First-principles data

the reaction Rh(EtCp)(CO)2* + O* → Rh(EtCp)(CO)* + CO2* on Rh(111) precovered with 7.6 O per nm², 1.57 nm² cell by RPBE//rev-vdW-DF2 (remark: the layer rearranges into a higher form than its reference, and a lower one may exist; the layer has a lower arrangement that the search missed; the search may have missed a lower arrangement of the layer) => barrier height from the separately adsorbed reactants 1.32 eV
the reaction Ru(C6H6)(chd)* + O* → Ru(cyclo[CCHCHCHCHCH])(chd)* + OH* on Ru(10-11), chd: 1,3-cyclohexadiene by optB88-vdW//rev-vdW-DF2 (remark: the same calculation in rev-vdW-DF2 missed its lab check) => barrier height from the separately adsorbed reactants 1.37 eV
reaction Ir(MeCp)(cod)* + O* → Ir(MeCp)* + cyclo[CH(O)CH2CH2CHCHCH2CH2CH]* on Ir(111) precovered with 7.4 O per nm², 1.61 nm² cell, cod: 1,5-cyclooctadiene by r²SCAN+rVV10//rev-vdW-DF2 (remark: the same calculation in rev-vdW-DF2 missed its lab check on clean surfaces' barriers; includes a transfer of charge that depends on the cell, and is probably overstated; DFT didn't follow the whole path) => barrier height from the separately adsorbed reactants 2.39 eV
SiH$_{4}$* + I* ⟶ SiH$_{3}$* + HI* over the Si-terminated tetragonal-phase MoSi$_{2}$(112) slab precovered with 5.6 I atoms per nm², 1.24 nm² cell by rev-vdW-DF2 (remark: this method missed its lab check on clean surfaces' barriers; the surface itself rearranges; the layer rearranges into a higher form than its reference, and a lower one may exist; the search may have missed a lower arrangement of the layer) => barrier height from the separately adsorbed reactants 1.40 eV